Computed values

gas-phase dissociative electron attachment e⁻ + 2-C5F8 → CF3CF2CCCF2 + F⁻, parent molecule: octafluoro-2-pentyne | ωB97M-V//ωB97X-D3(BJ) (remark: not checked against measurements) | thermochemical threshold energy at 0 K 1.54 eV
gas-phase dissociative ionization e⁻ + BBr3(PMe3) → BBr3 + PMe3⁺ + 2 e⁻ | r2SCAN-D4//ωB97X-D3(BJ) (remark: not checked against measurements) | thermochemical threshold energy at 0 K 9.06 eV
gas-phase dissociative electron attachment e⁻ + Zr(OMe)4(NH3) → Zr(OMe)3(NH3) + OCH3⁻ | PBE0-D3(BJ)//ωB97X-D3(BJ) (remark: not checked against measurements) | thermochemical threshold energy at 0 K 3.23 eV
the gas-phase ion-pair formation e⁻ + Nb(OH)3 → Nb(OH)2⁺ + OH⁻ + e⁻ | r2SCAN-D4//ωB97X-D3(BJ) (remark: not checked against measurements; a ground state's spin is unsure) | thermochemical threshold energy at 0 K 9.95 eV
gas-phase dissociative electron attachment e⁻ + CuCp(SMe2) → CuCp⁻ + Me2S | r2SCAN-D4//ωB97X-D3(BJ) (remark: not checked against measurements; a structure keeps a stray imaginary mode) | thermochemical threshold energy at 0 K 0.91 eV
WF4 + O⁻ channel of DEA to gaseous WOF4 | CCSD(T)//ωB97X-D3(BJ) (remark: not checked against measurements) | thermochemical threshold energy at 0 K 5.74 eV
electron-induced heterolytic cleavage OAc → CH3CO⁺ + O⁻ in the gas phase, parent molecule: the neutral radical of the acetato ligand | CCSD(T)//ωB97X-D3(BJ) (remark: not checked against measurements) | thermochemical threshold energy at 0 K 9.85 eV
electron-induced heterolytic cleavage MoOCl(OH) → MoO(OH)⁺ + Cl⁻ in the gas phase | PBE0-D3(BJ)//ωB97X-D3(BJ) (remark: not checked against measurements) | thermochemical threshold energy at 0 K 8.76 eV
the gas-phase dissociative ionization e⁻ + MoClI → MoI⁺ + Cl + 2 e⁻ | ωB97M-V//ωB97X-D3(BJ) (remark: not checked against measurements) | thermochemical threshold energy at 0 K 11.69 eV
gas-phase ion-pair formation e⁻ + Hf(vinyl)(OMe)3 → Hf(OMe)3⁺ + C2H3⁻ + e⁻ | PBE0-D3(BJ)//ωB97X-D3(BJ) (remark: not checked against measurements) | thermochemical threshold energy at 0 K 9.06 eV
IrF3 + H⁻ channel of DEA to gaseous IrHF3 | B2GP-PLYP-D3(BJ)//ωB97X-D3(BJ) (remark: not checked against measurements) | thermochemical threshold energy at 0 K 1.94 eV
dissociative ionization of gas-phase SiH2(OH) by electron impact to give SiH(OH)⁺ + H + 2e⁻ | CCSD(T)//ωB97X-D3(BJ) (remark: not checked against measurements) | thermochemical threshold energy at 0 K 11.11 eV
gas-phase dissociative electron attachment e⁻ + BCl2(acac) → BCl2 + acac⁻, acac: acetylacetonato | B2GP-PLYP-D3(BJ)//ωB97X-D3(BJ) (remark: not checked against measurements) | thermochemical threshold energy at 0 K 2.97 eV
gas-phase reaction e + Nb(O)H2 → NbH2 + O⁺ + 2e | PBE0-D3(BJ)//ωB97X-D3(BJ) (remark: not checked against measurements) | thermochemical threshold energy at 0 K 21.37 eV
gas-phase ion-pair formation e⁻ + AlF3(NCMe) → AlF3⁻ + MeCN⁺ + e⁻, NCMe: acetonitrile | CCSD(T)//ωB97X-D3(BJ) (remark: not checked against measurements) | thermochemical threshold energy at 0 K 12.55 eV
gas-phase dissociative electron attachment e⁻ + ZnCl(hfac) → ZnCl + hfac⁻, hfac: hexafluoroacetylacetonato | B2GP-PLYP-D3(BJ)//ωB97X-D3(BJ) (remark: not checked against measurements) | thermochemical threshold energy at 0 K 0.26 eV